formula	case	method	remark	shortest Co–Co distance between the molecule and the surface [Å]	d_min(C_molecule–Co_surface) [Å]	percentage elongation of the most stretched Co-C bond of the adsorbate [%]	net QTAIM (Bader) charge of the adsorbed species [e]
Co (0001), bare	bis(cyclopentadienyl)cobalt adsorbed, 0.84 nm² periodic slab model	r2SCAN+rVV10	crowded by its periodic images; the adsorbed molecule has a nearly broken bond	2.20	2.12	62	-0.74